trigonal Co2Al4O9 (P-3c1, no. 165) was studied in GW (G0W0 from r²SCAN), where its calculated VBM–CBM gap equals 3.61 eV. Within HSE, HgCd2ZnSb4 (Pc) is found to have a calculated VBM–CBM gap of 0.39 eV. monoclinic YSbO4 (C2/c, no. 15) was studied in r²SCAN, where its calculated VBM–CBM gap equals 3.06 eV. rhombohedral MgMo3Te4I4 (R3m, no. 160) was studied in HSE, where its calculated VBM–CBM gap equals 0.88 eV. rhombohedral barium cerium oxide (R-3, no. 148) was studied in HSE, where its calculated VBM–CBM gap equals 4.17 eV. In the lab, BaCeO3 (perovskite, Pnma) shows a band gap of 3.2 eV. orthorhombic Er2HfS5 (Pnma, no. 62) was studied in HSE (remark: 4f levels left out), where its calculated VBM–CBM gap equals 2.04 eV. trigonal Bi2PTe3Br3 (P31m, no. 157) was studied in HSE, where its calculated VBM–CBM gap equals 1.49 eV. LuSbTe3 (R-3m) was studied in HSE, where its calculated VBM–CBM gap equals 0.53 eV. Ca2In4As3P (P3m1) was studied in HSE, where its calculated VBM–CBM gap equals 0.75 eV. Within r²SCAN, tetragonal MgAl4 (I4/mmm, no. 139) is found to have a calculated VBM–CBM gap of 0.00 eV. Within HSE, monoclinic CsMoBr4 (P2/m, no. 10) is found to have a calculated VBM–CBM gap of 2.52 eV. rhombohedral LaZnGa2AlP4O (R3m, no. 160) was studied in HSE, where its calculated VBM–CBM gap equals 1.84 eV. In5Ge5Si5AsP4 (Pmn21) was studied in DD-RSH-CAM with spin-orbit coupling, where its calculated VBM–CBM gap equals 1.22 eV. rhombohedral NdCuO3 (R-3c, no. 167) was studied in r²SCAN+U (remark: 4f levels left out), where its calculated VBM–CBM gap equals 0.80 eV. cubic Ni6SiO8 (Fm-3m, no. 225) was studied in HSE, where its calculated VBM–CBM gap equals 4.69 eV. Within r²SCAN, tetragonal Mo2As (P4/nmm, no. 129) is found to have a calculated VBM–CBM gap of 0.00 eV.